First-principles data

Ag at the Σ27 (115) symmetric tilt grain boundary (tilt axis [1-10]) in fcc Cu, Cu-site substitution, d = 1.0 Å from the GB plane, GB area per solute 1.00 nm² by DFT-r2SCAN (remark: this method missed its lab check) -> segregation energy ΔE_seg from a bulk Cu substitutional site (negative if bound) -0.27 eV